Calculated properties

## Zn2Ge2AsP3 in C2
AMSET without the carriers' screening of phonons (r²SCAN's bands fitted to HSE06's, with spin-orbit coupling) results
hole drift mobility μ computed using AMSET at a carrier density of 10¹⁹ cm⁻³ and 600 K: 79 cm² V⁻¹ s⁻¹

## AgHgTeCl in Pbam
AMSET without the carriers' screening of phonons (r²SCAN's bands fitted to HSE06's, with spin-orbit coupling) results
hole drift mobility μ computed using AMSET at a carrier density of 10¹⁹ cm⁻³ and 600 K: 7 cm² V⁻¹ s⁻¹

## Zn2GeTe4 in I-42m
AMSET without the carriers' screening of phonons (r²SCAN's bands fitted to HSE06's, with spin-orbit coupling) results
hole drift mobility μ computed using AMSET at a carrier density of 10¹⁹ cm⁻³ and 600 K: 35 cm² V⁻¹ s⁻¹

## chalcopyrite-type ZnGeP2
AMSET without the carriers' screening of phonons (r²SCAN's bands fitted to HSE06's, with spin-orbit coupling) results
hole drift mobility μ computed using AMSET at a carrier density of 10¹⁹ cm⁻³ and 600 K: 66 cm² V⁻¹ s⁻¹